{"formula": "Pd2In(010) surface", "sg": "No. 62", "case": "8.4 Å film", "xc": "r2SCAN", "mean distance to the nearest neighbour [Å]": 2.707, "distance between the film's outermost nuclei [Å]": 6.537, "shortest distance between two atoms [Å]": 2.680}
{"formula": "RbLi2BiCl6(11-20) surface", "sg": "No. 148", "case": "9.9 Å film", "xc": "BLYP+D3(BJ)", "remark": "doubtful: the cell's symmetry or starting geometry may have kept it from a lower structure", "calculated smallest direct gap [eV]": 3.089}